A gain peak (mostly the symmetric C-H stretch of CH3 bonded to N; the lower in wavenumber of 2 such) in the infrared difference spectrum (after less before, reacting groups only, field normal to the surface, 20 cm-1 line width) of the step O-H* + SiMe2(NMe2)2 → O-SiMe2(NMe2)* + HNMe2 on hydroxylated m-HfO$_2$($\bar{1}$11) (2.3 terminal OH and 2.3 μ-OH per nm²) (lateral cell size 1.3 nm²) was studied in r²SCAN+rVV10 (remark: such values missed their lab check in r2SCAN+rVV10; the product may have lower forms), where its ν̃_harm equals 2984 1/cm.